Calculated properties

Formula, Symmetry, Case, Method, Remark, Result, expt.
SrO, Pm-3m, -, r²SCAN, -, shear modulus 34 GPa; Young's modulus 92 GPa, "SrO (Fm-3m): shear modulus 58.7 GPa (300 K, Hill average of single-crystal elastic constants); SrO (cubic, Fm-3m): Young's modulus 143 GPa (polycrystal, 293 K)"
RbHf4Zr2TiN8, R-3m, -, r²SCAN, -, shear modulus 120 GPa; Young's modulus 301 GPa, -
PdBi, "P6₃/mmc, no. 194", -, r²SCAN+rVV10, -, shear modulus 27 GPa; Young's modulus 74 GPa, -
Rb₂BaAu₄, "R-3m, no. 166", -, r²SCAN, -, density 6.69 g/cm³; energy above competing phases 18 meV/atom; cohesive energy 2.98 eV/atom; states at Fermi level 0.33 per eV per atom, -
Ba₂As₇Br, "P2₁/m, no. 11", -, r²SCAN, -, bulk modulus 26 GPa, -
Rb₂CdO₂, "I4/mmm, no. 139", -, r²SCAN, -, shear modulus 12 GPa; Young's modulus 31 GPa, -
Pb₂ZrTiO₆, "I4mm, no. 107", (211) slab, r²SCAN, perhaps lowered by a distortion, surface energy 0.96 J/m², -
SmTe₂I, "Cmcm, no. 63", -, HSE06, 4f levels left out, computed least direct gap 1.03 eV, -
RuSeS, P213, -, "the study of doping limits (r²SCAN, against HSE06's band edges)", -, p-type doping limit above the valence-band top -0.29 eV; n-type doping limit below the conduction-band bottom -1.34 eV, -
TiNbMo, "P3m1, no. 156", (0001) slab, r²SCAN, -, surface energy 2.43 J/m², -
LaPd₆ThSe₄S₄, "P2/m, no. 10", -, r²SCAN, -, volume 20.5 Å³ per atom, -
Lu₃Ru₂In, "Cmcm, no. 63", (001) slab, r²SCAN+rVV10, -, surface energy 1.69 J/m², -